First-principles data

RPBE at r²SCAN's lattice run on zinc blende GeSi, sulfur substituting for silicon (S_Si), chemically ordered alloy, defect charge +1, point group T_d (remark: the cell may be too small) finished: mean S–Ge distance over 4 neighbors of the defect S atom in a 64-site cell with one k-point = 2.517 angstrom